Calculated properties

Compound  Space group  Case  Theory  Remark  Result  measured
NaSrPaZrO₆  P-1  -  r2SCAN  -  bulk modulus B 123 GPa  -
beta-Ga2Se3  Cc  -  r2SCAN+rVV10  -  D_calc 5.07 g/cm³; ΔE vs. competing phases -24 meV/atom; E_coh 3.51 eV/atom  Ga2Se3 (phase not stated): cohesive energy 3.37 eV per atom (heats of formation)
Zr₂Cd₃  R-3m  -  PBEsol  -  bulk modulus B 80 GPa  -
HfZrN  P3m1  -  r2SCAN  -  net spin moment 0.1 μB per atom  -
BaPd₃Cu₂  P6/mmm  -  r2SCAN  -  cell volume per atom 18 Å3/atom  -
CaPtGe₂Te₆  R-3m  -  r2SCAN+rVV10, harmonic  -  lowest Γ-point optical phonon frequency (r2SCAN, negative if imaginary) 22 cm-1; maximum Γ-point phonon frequency ω_max (r²SCAN, no non-analytic term correction) 204 cm-1; lowest cell-doubling phonon frequency (r2SCAN, negative if imaginary) 13 cm-1; r2SCAN most negative phonon frequency (0 if no imaginary modes) 0 cm-1; max. phonon freq. (r2SCAN) 206 cm-1; ⟨ωph⟩ (r2SCAN) 110 cm-1  -
HfTi₂Si₆  Cmcm  (133) surface  r2SCAN  -  surface energy 1.6 J m-2  -
VO(SeO₃)F  P2₁  -  r2SCAN+rVV10  -  net spin moment 0.0 μB per atom  -
Rb₂Sr₂Ca₅  P4/nmm  -  r2SCAN+rVV10  the magnetic order is undecided  net spin moment 0.1 μB per atom  -
Ni₉Al₈Si₈  F-43m  neutral Ni vacancy, Ni-rich limit  r2SCAN  -  formation energy E_f 0.5 eV  -
Hg2TiTeS  P-3m1  -  r2SCAN  -  formation energy from the elements -0.7 eV/atom  -
holmium tetraboride  P4/mbm  -  r2SCAN  -  formation energy from the elements -0.7 eV/atom  -
BaYCuTe₃  Cmcm  -  HSE06  -  theoretical band gap 1.2 eV  -
Cs₂CuAlCl₅F  P2₁/m  -  HSE06  -  cell volume per atom 39 Å3/atom  -
RaLa24As23  I422  -  r2SCAN+rVV10  -  D_calc 6.85 g/cm³; ΔE vs. competing phases 298 meV/atom; E_coh 5.08 eV/atom; D(EF) 0.35 per eV per atom  -
RuGaAl  I4mm  -  r2SCAN  -  bulk modulus B 185 GPa  -
calcium nitride fluoride  I4₁/amd  -  HSE06  -  theoretical band gap 2.8 eV  -
rubidium sesquioxide  P1  -  r2SCAN+rVV10  -  D_calc 3.84 g/cm³; ΔE vs. competing phases -9 meV/atom; E_coh 3.12 eV/atom; D(EF) 0.57 per eV per atom  Rb4(O2)3 (D7_3, I-43d): density 3.53 g/cm³
Cr5Si3  I4/mcm  no spin  r2SCAN  -  G-modulus 147 GPa; Young's modulus 369 GPa  -
CdBe3S4  P21  (40-3) surface  r2SCAN+rVV10  -  ionization energy 6.7 eV  -
Zr₆ReZn₅  Cmmm  (132) surface  r2SCAN  -  work function φ 4.2 eV  -
Ca₆Cu₂₂Ga  Fm-3m  -  r2SCAN  -  formation energy from the elements -0.1 eV/atom  -
GdHg₂₃Cd₈PS₃₁  Cm  -  r2SCAN+rVV10  -  cell volume per atom 26 Å3/atom  -
Mg₂RhSb₃O₁₀(OH)₂  P-1  -  a learned potential, on slabs that it relaxed and DFT didn't  -  average surface energy of the equilibrium crystal shape from slabs relaxed with a machine-learned potential rather than DFT 0.93 J m-2; area fraction of the dominant facet family in the Wulff shape (MLIP-relaxed slabs, no DFT relaxation) 27 %; flatness of the equilibrium crystal shape from slabs relaxed with a machine-learning potential rather than DFT 1.46; equilibrium crystal shape (ECS) elongation from MLFF-relaxed slabs without DFT relaxation 1.48; Wulff particle sphericity Ψ (surface slabs relaxed by a machine-learning force field, not DFT) 0.85  -
Mg₁₆Al₁₃  I-43m  (100) surface  r2SCAN  -  work function φ 4.0 eV  -
MgGaIO₆  P321  -  r2SCAN  -  net spin moment 0.0 μB per atom  -
ReRh  Pnma  -  r2SCAN  -  D_calc 17.11 g/cm³; ΔE vs. competing phases 9 meV/atom; E_coh 6.60 eV/atom; D(EF) 0.57 per eV per atom  -
Li₂CuAl  F-43m  (110) surface  r2SCAN  -  work function φ 3.8 eV  -
Ni₈AuSn₄Te₈  P6₃/mmc  (0001) surface  the study of adsorption in HSE06 (starting from r2SCAN's structures)  -  energy of adsorption of COOH from the Heyd–Scuseria–Ernzerhof (HSE06) functional -0.47 eV; energy of adsorption of HCOO from the Heyd–Scuseria–Ernzerhof (HSE06) functional -0.25 eV; E_ads(COOH) − E_ads(HCOO) (HSE06) -0.22 eV  -
TiNi₃  R-3m  -  r2SCAN  -  D_calc 8.16 g/cm³; ΔE vs. competing phases -93 meV/atom; E_coh 5.12 eV/atom; D(EF) 0.24 per eV per atom  -
Re₆C₂N  Cmcm  (001) surface  r2SCAN  -  surface energy 2.9 J m-2  -
Fe6RuPd  P4mm  -  r2SCAN  -  formation energy from the elements 0.0 eV/atom  -